BEEF-vdW run on monoclinic Sc2Co3CuAu3 (Cm, monoclinic) (remark: doubtful: it includes the strain energy of another functional's geometry) finished: energy relative to the composition-weighted average of Sc2Co3Cu4 and Sc2Co3Au4 in their Fmmm forms = -13.13 meV atom⁻¹
MACE-MPA-0 (machine-learned potential) run on orthorhombic Sc2Co3Cu2Au2 (Fmm2, orthorhombic) (remark: doubtful: the cell and its end members may not have kept one structure) finished: energy relative to the composition-weighted average of Sc2Co3Cu4 and Sc2Co3Au4 in their Fmmm forms = -41.80 meV atom⁻¹